Calculated properties

When a C atom (bonded to 3 H and C; C-C 1.49 Å) of intact adsorbed acetylacetone (enol) on TiO$_2$(001) (anatase, hydroxylated, terminal OH at 4.7 nm⁻²) (θ = 0.78 nm⁻²) is calculated with r²SCAN+rVV10 (remark: the real surface's full reconstruction is left out), the r(C-H) is 1.09 angstrom and the vertical position with respect to the top non-H surface atom prior to adsorption is 1.6 angstrom.
When Al on Ge's site next to Al on Ge's site in alpha-quartz GeO2 [P3121] (charge -1, spin 1/2, about C1 symmetry, nucleus: Ge with 4 O at 1.70 to 1.75 Å, 4.35 Å from the atom with the most spin) is calculated with r²SCAN on HSE06 geometries (remark: the isotropic part lacks core polarization), the isotropic ⁷³Ge hyperfine constant is 0.95 MHz and the ⁷³Ge anisotropic hf coupling A$_{aniso}$ (A∥ = A$_{iso}$ + 2A_aniso) is -0.05 MHz.
We ran r2SCAN on a free-standing 1.08 nm thick (0001) film of Os [P6$_3$/mmc] (5 atomic planes, ordered array of 7.7 F adatoms per nm² on the upper surface, at 300 K, current flow in the [11$\bar{2}$0] direction, resolved by projecting onto atom-centered spheres) and found that its ballistic conductance fraction on the F adatoms is 1.9 %, its ballistic conductance projected onto layer 1 from the top, normalized to the total is 23.7 %, its ballistic conductance projected onto layer 2 from the top, normalized to the total is 14.9 %, its ballistic conductance projected onto layer 3 from the top, normalized to the total is 17.1 %, its ballistic conductance projected onto layer 4 from the top, normalized to the total is 17.9 % and its ballistic conductance projected onto layer 5 from the top, normalized to the total is 24.5 %.
When a complex of a Sc-for-Hf substitution and Li in an interstitial position in monoclinic HfO$_2$ (q = +1, S = 1/2, approximately C1 symmetry) is calculated with HSE06, the total net spin on hafnium atoms is -0.03 electrons, the total net spin on lithium atoms is 0.00 electrons, the total net spin on oxygen atoms is 1.04 electrons and the total net spin on scandium atoms is -0.01 electrons.
When the reaction SiH2Cl* + H* → SiH2* + HCl(g) (elimination from an adsorbed fragment; the group's Cl leaves with the other site's H, and its Si atom bonds to that site) at an atom of a step's edge and a top atom bonded to it (C-SiH2Cl and Si-H) on stepped (0001) surface of 4H-SiC (bilayer step height), all other surface sites capped by H (surface supercell of 2.62 nm²) is calculated with RPBE//r²SCAN+rVV10 (remark: not checked against measurements; the reference surface relaxed to a lower form), the activation energy is 2.46 eV.
We ran PBEsol on r²SCAN geometries on an extra calcium atom in a borosilicate glass with four B to 15 Si atoms (net charge 0, mean of per-cell minimum-energy sites) (remark: not checked against measurements; the glass is a bond-switching model) and found that its dissolution energy relative to bulk Ca is -0.97 eV and its dissolution energy with respect to a free Ca atom is -3.07 eV.
When a free-standing 0.43 nm diameter [0001] nanowire of WC [P-6m2] (4 atoms per repeat, as W2C2, 300 K, current along the wire) is calculated with r2SCAN (remark: not checked against measurements; partly reconstructed from the ideal cut; a lower magnetic state may have been missed; magnetic here, unlike the bulk, perhaps spuriously; another spin state competes), the ballistic conductance G$_b$ is 1.87 G₀, the area-specific ballistic conductance G$_{bal}$/A is 0.981 ×10¹⁵ S/m², the ballistic conductance per unit area relative to bulk is 4.43, the conductivity relative to bulk at the same constant relaxation time is 4.86 and the ratio of majority-spin to total ballistic conductance is 53 %.
When the gas-phase dissociative electron attachment e⁻ + SbPhCl2 → SbPhCl + Cl⁻ is calculated with CCSD(T)//ωB97X-D3(BJ) (remark: not checked against measurements), the 0 K thermochemical threshold energy is -0.16 eV.
When thermal ALD of rhodium on Rh(100) with [RhCl(CO)$_2$]2 as the precursor, followed by O$_2$ and then H$_2$ (doses: 10 Pa for 2 s then 100 Pa for 10 s then 100 Pa for 10 s, with 5 s purges) is calculated with a mean-field microkinetic model on RPBE//rev-vdW-DF2 (worse than guessing on published processes) (remark: this model missed its lab check; the model has no sink for the precursor's carbon, so any that stays limits growth; saturation is unsure, as dense layers rebuild the surface; unlimited, CVD-like growth from an endless supply of gas; the outcome rests on a by-product's vapour pressure, which is very unsure), the net growth per cycle (GPC) of Rh at 400 °C is 6300 atoms/nm².
We ran G0W0@ωB97X-D3(BJ)//ωB97X-D3(BJ) on gaseous MoO2Cl2(OH2) (name: aquadichlorodioxomolybdenum) (remark: not checked against measurements) and found that its BE of occupied level 1 (levels counted from the highest, degeneracies grouped) is 11.8 eV, its BE of occupied level 2 (levels counted from the highest, degeneracies grouped) is 11.8 eV, its BE of occupied level 3 (levels counted from the highest, degeneracies grouped) is 12.0 eV, its BE of occupied level 4 (levels counted from the highest, degeneracies grouped) is 12.1 eV, its BE of occupied level 5 (levels counted from the highest, degeneracies grouped) is 12.3 eV and its BE of occupied level 6 (levels counted from the highest, degeneracies grouped) is 12.8 eV.
When 3C-SiC (F-43m) with V on 3.12% of the C sites (1.5×10²¹ cm⁻³) (periodic array of neutral dopants, at the undoped r2SCAN lattice, site symmetry 3m, no spin-orbit coupling) is calculated with LAK on r²SCAN geometries (remark: not checked against measurements; the conduction band edge is ill-defined), the shift on doping of the fourth-lowest level into which the conduction band edge splits (majority spin) is 0.608 eV and the spectral weight of the fourth-lowest level into which the conduction band edge splits (majority spin) is 16 %.
When one impact of a neutral 25 eV H atom on reconstructed bare β-Si$_3$N$_4$(0001) (incident along the normal, aimed at a point 0.1 Å from the highest Si atom, on a line that passes 0.10 Å from Si 0.6 Å below the top and 1.66 Å from N at the top, slab at 0 K, at the moment of the greatest force on the projectile) is calculated with RPBE on r²SCAN geometries (remark: not checked against measurements; the pseudopotentials make the closest collision's repulsion too low; one trajectory, not a mean), the potential energy relative to the slab at rest and the projectile at infinity is 24.12 eV.
We ran DD-PBE0 on HSE06 geometries on a complex of a Ca-for-Zr substitution and a Cl-for-O substitution in m-ZrO$_2$ (charge -2, spin 1/2, on the O site with 3 Zr at a mean 2.09 Å, about C1 symmetry, nucleus: Cl with 2 Zr at 2.44 to 2.47 Å, 3 O at 2.62 to 2.78 Å and 1 Ca at 2.66 Å, part of the defect, 2.47 Å from the atom with the most spin) (remark: the isotropic part lacks core polarization) and found that its ³⁵Cl isotropic HFCC is -2.09 MHz and its b(³⁵Cl) (with A∥ = a + 2b) is -0.36 MHz.
We ran r2SCAN on a complex of a Mg-for-Ga substitution and H in an interstitial position in GaAs (charge 0, Cs symmetry, local vibrational mode: the highest of 5, mainly a stretch of As-H) (remark: the cell may be too small; rough, as the stretch pulls hard on its neighbours) and found that its harmonic wavenumber ν̃ is 2259 cm-1, its vibrational wavenumber in the harmonic approximation using a cell with 64 sites and a single k point is 2165 cm-1 and its harmonic wavenumber with deuterium substituted for the hydrogen atom of the defect is 1606 cm-1.
When an O atom (bonded to 4 In; 3.26 Å from the defect) at an O vacancy (charge +2; the missing O was bonded to 3 In; nearest metals In at 2.1 Å, In at 2.2 Å, In at 2.5 Å, In at 3.4 Å and In at 3.8 Å) in am-In$_2$O$_3$ is calculated with r2SCAN (remark: not checked against measurements; a learned potential made the glass; without the cell's charged background, about 0.2 eV higher per unit of positive charge; with the core hole its sign may differ), the initial-state O 1s core-level shift (CLS) from the mean O binding energy in the defect-free film is -0.34 eV and the initial-state O 1s core-level shift (CLS) from the same atom's binding energy in the pristine structure is 0.10 eV.
When a surface Ni atom (bonded to 9 Ni, and to O and C of the adsorbate; 0.1 Å above the adsorbate-free surface's top heavy atom; one of 2 alike) beside reacted Mo(CO)6 (split into C5MoO5 (on Ni) and CO (on Ni)) on adsorbate-free Ni (111) facet (θ = 1.20 nm⁻²) is calculated with r²SCAN ΔSCF on r²SCAN+rVV10 geometries (remark: its lab check passed, but had no case like this; other products may be lower; about the mean of a spin-split line), the ΔBE(Ni 2p3/2) vs. the substrate peak is -0.21 eV, the Ni 2p3/2 core-level shift excluding final-state screening, relative to the same line of the substrate is -0.18 eV and the ΔBE_final(Ni 2p3/2) vs. substrate peak is -0.03 eV.
We ran ωB97M-V/SMD//B3LYP-D4 on the aqueous cleavage of the Zr-O bond of Zr(OH)3-OZr(OH)3 (a cluster model of ZrO2) by H3PO4 (2 further explicit waters, etchant at 1 mol/L, an alternative to the lowest path found, a path on which the metal first binds the new group) (remark: this method missed its lab check; the metal has fewer neighbors than in many solids, so may react far more easily than its film; the metal may hold too few waters; ωB97M-V's barriers on metals are below measured ones; forms with a further bridge, which can be much lower, were left out) and found that its Gibbs free energy of activation ΔG‡ at 25 °C for the greatest climb from the reactants or any previously reached minimum is 62.6 kJ/mol.
When a Cl atom (bonded to 3 Ta of the surface; one of 2 alike) of reacted SiHCl3 (split into ClSi (on Ta), H (on Ta) and 2 × Cl (on Ta)) on adsorbate-free Ta (110) facet (θ = 0.81 nm⁻²) is calculated with r²SCAN+rVV10 (remark: other products may be lower), the minimum adsorbate–substrate bond length d(Cl–Ta) is 2.52 angstrom, the largest Cl(adsorbate)–Ta(surface) bond distance is 2.64 angstrom and the vertical position with respect to the top non-H surface atom prior to adsorption is 1.9 angstrom.
When a Bi-for-Zn substitution in ZnTe (most stable geometry for each charge state) is calculated with DD-r²SCAN (remark: not checked against measurements), the acceptor ionization energy (0/-1) is 1.89 eV, the linear pressure coefficient of ε(0/-1) − E$_{VBM}$ is 15 meV/GPa and the pressure coefficient of the energy separation from the (0/-1) level up to the CBM is 90 meV/GPa.
We ran r²SCAN+rVV10 on the reaction O-Zr(NMe2)3* + H2 → O-ZrH(NMe2)2* + HNMe2 (co-reactant's ligand exchange; following O-H* + Zr(NMe2)4 → O-Zr(NMe2)3* + HNMe2; the grafted Zr is bonded to one O and one OH of the surface) on α-cristobalite SiO2(101) with 4.9 single silanols per nm² (1.63 nm² cell) (remark: the starting surface has a lower form) and found that its ZPE correction to the activation energy relative to the adsorbed state is 0.08 eV, its ZPE contribution to the barrier height measured from the separated reactants is 0.12 eV, its zero-point correction to the adsorption energy of the unreacted molecule is 0.04 eV and its vibrational zero-point energy of the separated products relative to the separated reactants is 0.18 eV.
When dissolved Au in Mo$_2$C [Pbcn] (chemical potentials bounded by the elemental phases or spontaneous vacancy formation, competing compounds not considered) is calculated with optB86b-vdW on r²SCAN geometries (remark: the same calculation in r2SCAN missed its lab check), the equilibrium E$_a$ for Mo-vacancy-assisted diffusion from the ground-state site, Mo-rich is 5.12 eV and the activation energy for Mo-vacancy-mediated diffusion at equilibrium under C-rich conditions, referenced to the most stable site is 4.84 eV.
We ran PW6B95-D3(BJ)//ωB97X-D3(BJ) on the gas-phase ligand exchange Mo((CH3)3CN)2Cl2 + Al(CH3)3 → Mo((CH3)3CN)2(CH3)Cl + Al(CH3)2Cl (remark: not checked against measurements) and found that its H(products) − H(reactants) at 298 K is -33.2 kJ/mol.
When interstitial O near the a-HfO$_2$/a-InGaZnO$_4$ interface (0.8 Å into the amorphous InGaZnO4 from interface 2, bonded to 1 Hf + 1 In + 1 O at charge +1, bonded to 1 Ga + 2 Hf at charge -2) is calculated with r2SCAN (remark: one site in one model; one charge is only metastable; includes a wider rearrangement of the stack; the defect moves or rebonds away from this site; its depth differs with its charge; the same calculation in HSE06 missed its lab check), the ε(0/-1) − E$_{VBM}$, a-InGaZnO$_4$ is 2.55 eV.
When a Zn atom (neighbours O at 1.90, 1.94, 1.98 and 2.11 Å; nearest metal Zn at 2.92 Å; 2.33 Å from the defect) at interstitial H (charge +1; as a hydroxyl; nearest metals Zn at 2.3 Å, Zn at 2.4 Å, Zn at 2.4 Å, Ga at 2.6 Å and Zn at 3.1 Å) in amorphous Ga-Zn oxide (Ga:Zn = 1:5) is calculated with r²SCAN ΔSCF (remark: not checked against measurements; a learned potential made the glass; includes a lasting rearrangement of the glass; without the cell's charged background, about 0.2 eV higher per unit of positive charge), the Zn 2p core-level binding energy shift relative to the Zn average in the defect-free film is -0.05 eV.
We ran CCSD(T)//ωB97X-D3(BJ) on gaseous Cu(O2CH)2 (name: bis(formato)copper) (remark: not checked against measurements; a large triples correction) and found that its IE_v is 10.39 eV and its adiabatic ionisation potential (AIP) is 9.79 eV.
We ran r²SCAN+rVV10 with HSE06 band edges on interstitial Au in γ-InSe [R3m] (in the growth that favours it most, with chemical potentials relative to the elements of 0 eV for Au) (remark: a lower state may be missing; not checked against measurements) and found that its E$_f$(q = +1, E$_F$ = E$_{VBM}$) is 0.73 eV, its E$_f$(q = 0, E$_F$ = E$_{VBM}$) is 1.56 eV, its E$_f$(q = -1, E$_F$ = E$_{VBM}$) is 2.52 eV, its E$_f$(q = -2, E$_F$ = E$_{VBM}$) is 4.54 eV and its ΔH$_f$ (E$_F$ = E$_{VBM}$ + E$_g$/2) is 1.31 eV.
We ran HSE06 on r²SCAN geometries on ZnSe (F-43m) with Ga on 6.25% of the Zn sites (1.4×10²¹ cm⁻³) (periodic array of neutral dopants, at the undoped r2SCAN lattice, no spin-orbit coupling) (remark: not checked against measurements; unreliable, as the coarse k-mesh may polarize the carriers falsely; its carriers are neither clearly free nor bound) and found that its spin splitting at the top of the valence band (E$_{minority}$ − E$_{majority}$) is 0.034 eV.
When an O atom (bonded to 3 Ga; 3.50 Å from the defect) at interstitial H (charge +1; as a hydroxyl; nearest metals Ga at 2.5 Å, Ga at 2.6 Å, Ga at 3.1 Å, Ga at 3.4 Å and Ga at 3.5 Å) in amorphous gallium zinc oxide with an atomic Ga:Zn ratio of 5:1 is calculated with LAK on r²SCAN geometries (remark: such values missed their lab check; a learned potential made the glass), the C_Q(¹⁷O) is 4.67 MHz.
We ran r²SCAN+rVV10 on the reaction GaCH3(g) + H* → GaH(CH3)* (insertion in a surface bond) at a surface Ge atom on H-covered Ge(110) (1.36 nm² cell) and found that its r(Ga-Ge), bond formed, in the product geometry is 2.47 angstrom and its r(Ga-H), bond formed, in the product geometry is 1.55 angstrom.
We ran r²SCAN+rVV10 on rev-vdW-DF2 geometries on an ordered monolayer of the thiol C6H6S (R-SH → RS* + ½ H2, R = phenyl) on Cu(110) (clean surface) (surface density 3.19 molecules per nm², 2 in each cell) (remark: not checked against measurements; without the metal adatoms that real thiolates bind; a thicker slab binds a little more weakly; a ring has leant over, and binds through its carbons) and found that its reaction energy per molecule relative to the uncoated surface and gas-phase molecules (negative = favorable) is -2.30 eV.
When interstitial O near the interface of SiO2 on Si(001) (model 3) (2.4 Å into the amorphous SiO2 from interface 1, bonded to 2 Si at charge 0, bonded to 2 Si at charge -2, Fermi level at the VBM of Si, against O2 molecules) is calculated with HISS (remark: one site in one model; the defect moves or rebonds away from this site; not checked against measurements), the defect formation energy in charge state 0 is 1.21 eV.
When the reaction Si-CH3 + CH3OH → Si-OCH3 + CH4 of one molecule with one Si-CH3 bond in organosilicate glass (SiCOH) with CH3/Si = 1/3 (Si$_{30}$C$_{10}$O$_{55}$H$_{30}$ model) (representative Si–C bond (1.83 Å), attacked Si bonded to O at 1.61, 1.63 and 1.65 Å and to C at 1.83 Å, leaving C with 3 H and 1 Si at 110°, 111° and 112° to the bond) is calculated with PBE0-D3(BJ) on r²SCAN+rVV10 geometries (remark: the glass is a bond-switching model), the calculated supercell bandgap at the Γ point prior to insertion of the molecule is 8.08 eV, the calculated Γ-point band gap of the supercell in the pre-reaction complex is 6.91 eV, the calculated zone-center band gap of the transition-state supercell is 7.14 eV and the calculated E$_g$ (supercell, Γ, product state) is 7.82 eV.